Computed values

We ran DFT (r2SCAN) on InSn4Bi (C2/m) and found that its rms Fermi velocity is 12.52 10⁵ m/s, its a-axis plasma frequency is 8.96 eV, its unscreened plasma frequency along b is 8.99 eV and its ω_p,c is 7.27 eV.
We ran DFT (r2SCAN) on Ta5N6 (P63/mcm, no. 193) and found that its rms Fermi velocity is 3.29 10⁵ m/s, its a-axis plasma frequency is 2.78 eV, its unscreened plasma frequency along b is 2.78 eV and its ω_p,c is 3.57 eV.
When Sc2ZnN (Cmcm, no. 63) is calculated with DFT (r2SCAN), the rms Fermi velocity is 3.26 10⁵ m/s, the a-axis plasma frequency is 4.28 eV, the unscreened plasma frequency along b is 1.35 eV and the ω_p,c is 2.19 eV.
We ran DFT (r2SCAN) on KBaTa2O6 (P4/mmm, no. 123) and found that its rms Fermi velocity is 6.32 10⁵ m/s, its a-axis plasma frequency is 3.85 eV, its unscreened plasma frequency along b is 3.85 eV and its ω_p,c is 3.70 eV.